Calculated properties

1. Chevrel-phase YbMo6S8: r²SCAN Bader partial charge averaged over Yb sites 1.76 e, Bader partial charge averaged over Mo sites 1.00 e, Bader partial charge averaged over S sites -0.97 e
2. calcium tungsten nitride (Ca2WN3) (P-1): r²SCAN shifted to the HSE06 gap RI (long-wavelength limit) 2.52, electronic contribution to the dielectric constant 6.37, n at 589 nm 2.83, optical anisotropy Δn in the long-wavelength limit 0.274, double refraction for 589 nm light 0.398, photon energy at which the direct absorption coefficient reaches 1 μm⁻¹ 1.91 eV
3. C12H14Br2CuN2 (P21/c): r²SCAN+rVV10 shifted to the HSE06 gap photon energy at which the direct absorption coefficient reaches 1 μm⁻¹ 2.90 eV, calculated absorption threshold measured from the band-gap energy 0.01 eV, photon energy at which the direct absorption coefficient reaches 10 μm⁻¹ 4.42 eV, absorption coefficient at 589 nm from direct transitions 0.00 per μm, photovoltaic efficiency limit of a 0.5 μm film from direct optical transitions 2.5 %
4. Sc-Hf-Co-Ir compound ScHfCoIr (F-43m): r²SCAN K0 166 GPa
5. scandium telluride (Sc5Te) (P4/mmm): r²SCAN magnetic moment 0.06 Bohr magnetons per atom
6. Mg-In-Sn compound Mg3In2Sn2 (C2/m): r²SCAN calculated VBM–CBM gap 0.00 eV
7. ytterbium magnesium osmium oxide (Yb2MgOsO6) (R-3): HSE06 calculated VBM–CBM gap 0.87 eV
8. yttrium iron silicide (YFeSi3) (I4mm): r²SCAN ε2 at 0.5 eV excluding the intraband (Drude) term 18, ε2 at 0.75 eV excluding the intraband (Drude) term 27, ε2 at 1 eV excluding the intraband (Drude) term 32, ε2 at 1.25 eV excluding the intraband (Drude) term 26, ε2 at 1.5 eV excluding the intraband (Drude) term 26, ε2 at 2 eV excluding the intraband (Drude) term 28